- O2Zr (C2/m, No. 12): PBE bulk modulus K 159 GPa [measured: O2Zr (O2Zr type, 7-coordinated, P21/c): bulk modulus = 210 GPa]
- Al3AsP2 (Imm2, No. 44): GFN1-xTB (tight binding) bulk modulus K 69 GPa
- Al3Co (R-3m, No. 166): EAM (force field) (remark: doubtful: it relaxed to a cell whose proportions differ from the given one's by over 8%) bulk modulus K 86 GPa
- TiMn2NbO8 (Cmmm): PET-OMat-S (machine-learned potential) (remark: not the ground state) bulk modulus K 182 GPa
- AlN4Y3 (R-3m, No. 166): SevenNet-0 (machine-learned potential) bulk modulus K 173 GPa
- AlGaIn2O4 (P-3m1, No. 164): SevenNet-l3i5 (machine-learned potential) bulk modulus K 113 GPa
- BInNP (P3m1, No. 156): MACE-MPA-0 (machine-learned potential) bulk modulus K 76 GPa
- Co3Fe2Pd3 (P4mm, No. 99): EAM (force field) bulk modulus K 181 GPa